First-principles data

Mg solute at the Cu Σ5(210)[001] STGB (fcc), taking the place of copper atoms, 1.17 solute atoms per square nanometre
functional: PBEsol + Landauer transport
remark: the same calculation in r2SCAN missed its lab check on pure metals' clean boundaries; may not be converged
specific resistance added to the clean boundary's: 0.011 fΩ m²
specific resistance: 0.150 fΩ m²
mean electron reflection probability: 14.8 %
Landauer conductance per area: 0.9875 ×10¹⁵ S/m²

W at the symmetric Σ5 (310)[001] tilt GB in Mo (bcc), taking the place of molybdenum atoms, 6.37 solute atoms per square nanometre
functional: LAK + Landauer transport
remark: the same calculation in r2SCAN missed its lab check on pure metals' clean boundaries; the solute hardly binds there; the solute's site lies off the boundary plane; may not be converged
specific resistance added to the clean boundary's: 0.047 fΩ m²
specific resistance: 0.750 fΩ m²
mean electron reflection probability: 47.1 %
Landauer conductance per area: 0.6273 ×10¹⁵ S/m²

interstitial F at the Σ9 (221)[1-10] symmetric tilt grain boundary in fluorite CoSi2, 0.79 solute atoms/nm²
functional: PBEsol + Landauer transport
remark: the same calculation in r2SCAN missed its lab check on pure metals' clean boundaries; the solute changed the boundary's structure; may not be converged
specific resistance added to the clean boundary's: 0.34 fΩ m²
specific resistance: 2.24 fΩ m²
mean electron reflection probability: 64.7 %
Landauer conductance per area: 0.2891 ×10¹⁵ S/m²

Σ3 (112)[1-10] symmetric tilt grain boundary of CsCl-structured NiAl with substitutional Mg on Ni sites, 1.24 solute atoms/nm²
functional: r2SCAN + Landauer transport
remark: this method missed its lab check on pure metals' clean boundaries; may not be converged
specific resistance added to the clean boundary's: 0.038 fΩ m²
specific resistance: 0.329 fΩ m²
mean electron reflection probability: 25.6 %
Landauer conductance per area: 0.7791 ×10¹⁵ S/m²

interstitial O at the asymmetric 64° grain boundary (8 -9 1 12)/(3 2 -5 -18) in hcp Ru, site ranked 12 of 159 from the most stable by a learned potential, 0.8 solute atoms per nm²
functional: PBEsol + Landauer transport
remark: the same calculation in r2SCAN missed its lab check on pure metals' clean boundaries; the solute changed the boundary's structure
specific resistance added to the clean boundary's: 0.052 fΩ m²
specific resistance: 0.744 fΩ m²
mean electron reflection probability (incident from the (8 -9 1 12) grain): 55.2 %
mean electron reflection probability (incident from the (3 2 -5 -18) grain): 57.0 %
Landauer conductance per area: 0.7541 ×10¹⁵ S/m²

Mo solute at the Rh Σ5(210)[001] STGB (fcc), taking the place of rhodium atoms, 6.19 solute atoms per square nanometre
functional: LAK + Landauer transport
remark: the same calculation in r2SCAN missed its lab check on pure metals' clean boundaries; may not be converged
specific resistance added to the clean boundary's: 0.355 fΩ m²
specific resistance: 0.656 fΩ m²
mean electron reflection probability: 60.9 %
Landauer conductance per area: 0.9283 ×10¹⁵ S/m²

P at the [1-10]-tilt Σ3 (111) symmetric grain boundary in bcc W, interstitial dopant, areal concentration 2.87×10¹⁸ m⁻²
functional: PBEsol with spin–orbit coupling + Landauer transport
remark: the same calculation in r2SCAN missed its lab check on pure metals' clean boundaries; the functionals differ widely on the added resistance; may not be converged; the boundary changed form in its last relaxation
specific resistance added to the clean boundary's: 0.12 fΩ m²
specific resistance: 1.56 fΩ m²
mean electron reflection probability: 55.3 %
Landauer conductance per area: 0.3538 ×10¹⁵ S/m²

Cu solute at the Ir Σ5(210)[001] STGB (fcc), taking the place of iridium atoms, 6.05 solute atoms per square nanometre
functional: PBEsol with spin–orbit coupling + Landauer transport
remark: the same calculation in r2SCAN missed its lab check on pure metals' clean boundaries; may not be converged
specific resistance added to the clean boundary's: 0.495 fΩ m²
specific resistance: 0.991 fΩ m²
mean electron reflection probability: 66.0 %
Landauer conductance per area: 0.6656 ×10¹⁵ S/m²

Mg substituting for Al at the Σ5 (210)[001] symmetric tilt grain boundary in L12 Al$_{3}$Sc, 2.68 solute atoms/nm²
functional: PBEsol + Landauer transport
remark: the same calculation in r2SCAN missed its lab check on pure metals' clean boundaries; may not be converged
specific resistance added to the clean boundary's: 0.26 fΩ m²
specific resistance: 1.74 fΩ m²
mean electron reflection probability: 50.2 %
Landauer conductance per area: 0.2881 ×10¹⁵ S/m²

Ta substituting for Ti at the (011) twin boundary in C54 TiSi2, 3.53 solute atoms per nm², with a the shortest axis and c the longest
functional: LAK + Landauer transport
remark: the same calculation in r2SCAN missed its lab check on pure metals' clean boundaries; the solute hardly binds there; the solute's site lies off the boundary plane; may not be converged
specific resistance added to the clean boundary's: 0.263 fΩ m²
specific resistance: 1.08 fΩ m²
mean electron reflection probability: 39.9 %
Landauer conductance per area: 0.3701 ×10¹⁵ S/m²

titanium replacing ruthenium at a Σ5 (310)[001] symmetrical tilt boundary in CsCl-structured RuAl, 1.18 solute atoms/nm²
functional: r2SCAN + Landauer transport
remark: this method missed its lab check on pure metals' clean boundaries; may not be converged
specific resistance added to the clean boundary's: 0.010 fΩ m²
specific resistance: 2.40 fΩ m²
mean electron reflection probability: 75.8 %
Landauer conductance per area: 0.3160 ×10¹⁵ S/m²

interstitial O at the asymmetric 31° grain boundary (-5 -3 4)/(-3 2 1) in θ-CuAl2, site ranked 2 of 88 from the most stable by a learned potential, 0.91 solute atoms per nm²
functional: PBEsol + Landauer transport
remark: the same calculation in r2SCAN missed its lab check on pure metals' clean boundaries
specific resistance added to the clean boundary's: 0.059 fΩ m²
specific resistance: 0.990 fΩ m²
mean electron reflection probability (incident from the (-5 -3 4) grain): 50.0 %
mean electron reflection probability (incident from the (-3 2 1) grain): 48.4 %
Landauer conductance per area: 0.4972 ×10¹⁵ S/m²